DFT results

- Hf2BTe [R-3m]: r2SCAN mean Bader basin volume (Hf) 14.1 Å³, mean Bader basin volume (B) 17.7 Å³, mean Bader basin volume (Te) 29.8 Å³
- PtAgSb6 [C2/m]: r2SCAN+rVV10 volume 27.8 Å³ per atom
- orthorhombic BaPt₂Sn [Pmmn]: r2SCAN states at the Fermi level per eV per atom of its element (Ba 5d) 0.40, states at the Fermi level per eV per atom of its element (Pt 5d) 0.22, states at the Fermi level per eV per atom of its element (Sn 5s) 0.051, states at the Fermi level per eV per atom of its element (Sn 5p) 0.34
- Ca2RuPtSn4 [Amm2]: r2SCAN volume 22.5 Å³ per atom
- trigonal Rb₂SnAs₂S₆ [P-3]: r2SCAN+rVV10 mean electron effective mass 0.45 electron masses
- C24H34N4O6 [P-1]: r2SCAN+rVV10 shifted to the HSE06 gap refractive index at long wavelengths 1.70, electronic permittivity 2.90, refractive index at 589 nm 1.74, birefringence at long wavelengths 0.316, birefringence at 589 nm 0.359, Abbe number 28
- orthorhombic Cs₃KF₄ [Cmmm]: r2SCAN mean Bader basin volume (Cs) 35.1 Å³, mean Bader basin volume (K) 21.7 Å³, mean Bader basin volume (F) 18.4 Å³
- monoclinic Cu₅Zn [C2/m]: r2SCAN colour CIELAB (L*) 87, colour CIELAB (a*) 4, colour CIELAB (b*) 12, colour CIELAB (C*) 12
- Ba3Cu3Sc3InO12 [I222]: r2SCAN net magnetic moment 0.14 μB per atom
- monoclinic Cs₂Li₂PuTe₄ [C2/m]: r2SCAN+rVV10 electron density of states mass 6.3 m_e, effective density of conduction states at 300 K 4e+20 per cm³, distance to the next conduction band of its spin 0.05 eV, hole mass 2.0 m_e, hole density of states mass 3.2 m_e, effective density of valence states at 300 K 1.4e+20 per cm³
- tetragonal ZrRh₅P [P4/mmm]: r2SCAN (remark: metallic, and in good metals electrons carry most of the heat) bulk over shear modulus 2.22, longitudinal sound speed 6.04 km/s, transverse sound speed 3.21 km/s, mean sound speed 3.59 km/s, Debye temperature 436 K, minimum lattice thermal conductivity 1.2 W/(m K)
- tetragonal KY₂Ti₂O₅S₂ [P4/mmm]: r2SCAN formation energy -3.02 eV per atom